DFT results

Compound	Space group	Case	Theory	Remark	Electron effective mass [m_e]	measured
ordered In0.5Ga0.5S	R3m	nanosheet, 3 layers thick	revPBE+D3(BJ)	-	0.22	-
ZrMoTeO8	P3m1	nanosheet, 2 layers thick	PBE+D3(BJ)	doubtful	3.35	-
In4AlP5	R3m	-	GGA-PBE	-	0.07	-
ordered Sn0.25Si0.75O2	Immm	-	GGA-PBE	-	0.33	-
rhombohedral MoS2	-	-	LDA	-	0.61	MoS2 (P63/mmc): electron mass 0.85 m_e (approximate, electron-doped surface layer, density of order 1e13 cm-2, ARPES)
Ba4Zr2SnPbO12	I4/mmm	-	r²SCAN	-	0.30	-
α-PtO2	P-3m1	nanosheet, 1 monolayer	PBE+D3(BJ)	-	1.52	-
LiInAg6O4	R-3m	-	r²SCAN	-	0.32	-
B2Nb2SO7	Cm	-	GGA-PBEsol	-	1.83	-
Cs2TiBrICl4	I4mm	-	LDA	doubtful	1.76	-
Fe4Sb3AsS4	P1	-	r²SCAN	-	0.98	-
SnO	Pmn2_1	nanosheet, 1 monolayer	LDA	doubtful	0.54	-